Compound  Symmetry  Method  K_0 [GPa]
Rb2LaInO4  P2/m, no. 10  r²SCAN  82
CoPt2Pd  P4/mmm, no. 123  MACE-MPA-0 (machine-learned potential)  226